Calculated properties

crystal & symmetry & system & functional & result \\
\hline
Ca3PuBr8 & R-3m, no. 166 & - & r2SCAN+rVV10 & E above hull 23 meV/atom; E_coh per atom 4.01 eV per atom; calculated density 4.23 g/cc; ΔEf with SOC -2.122 eV per atom \\
Tl2Ni(H2P2O7)2·2H2O & P-1, no. 2 & - & r2SCAN+U+rVV10 & saturation magnetisation μ_0M_s 0.067 T \\
AgInGe2O6 & C2/c & - & r²SCAN & atomic volume 13 Å³ per atom \\
Cs3KCd2F9 & P-3m1, no. 164 & - & r²SCAN & net magnetic moment μ 0.1 μ_B/atom \\
ScHfIrAu & P4mm, no. 99 & - & r²SCAN & imaginary part of the dielectric constant due to interband transitions at 3 eV 7.8; imaginary part of the dielectric constant due to interband transitions at 5 eV 14 \\
TaRhCu & Ama2, no. 40 & - & r²SCAN & ρλ figure of merit along the worst transport axis 30.8 ×10⁻¹⁶ Ω m² \\
V6Mo5Sb & Immm, no. 71 & - & r²SCAN & incompressibility 222 GPa \\
TiRuIrPt & Pmmm, no. 47 & ruthenium-99 Mössbauer spectra & r²SCAN & ruthenium isomer shift referenced to metallic ruthenium -0.15 mm/s; Mössbauer quadrupole coupling of ruthenium -0.08 mm/s; EFG tensor eigenvalue Vzz for Ru -1.04 ×10²¹ V/m²; Ru quadrupolar asymmetry parameter ηQ 0.88 \\